Simulation summary

Task: estimate the HSE06 hybrid DFT result for Si on Hf's site in HfO2 (Pca21) (charge -1, spin 1/2, about C1 symmetry, nucleus: O with 1 Si at 1.71 Å and 2 Hf at 2.11 to 2.23 Å, 1.71 Å from the atom with the most spin) (remark: the electron may be partly the host's own).
Answer: isotropic ¹⁷O hyperfine coupling a -52.9 MHz, axial ¹⁷O hyperfine coupling b (A∥ = a + 2b) -7.70 MHz, quadrupole coupling eQVzz/h of ¹⁷O 3.31 MHz, field-gradient asymmetry η 0.84, net spin on the atom (in its Voronoi cell) 0.049 electrons and net s spin on the atom (in its PAW sphere) 0.006 electrons

Q: What does DD-PBE0 on HSE06 geometries give for Cr(Si) in low quartz (silica) (charge 0, spin 1, about C2 symmetry, nucleus: O with 2 Si at 1.61 Å, 3.53 Å from the atom with the most spin, mean of 2 alike)?
A: The isotropic ¹⁷O hyperfine coupling a is -0.54 MHz, the axial ¹⁷O hyperfine coupling b (A∥ = a + 2b) is -0.27 MHz, the quadrupole coupling eQVzz/h of ¹⁷O is -5.50 MHz and the net spin on the atom (in its Voronoi cell) is 0.001 electrons.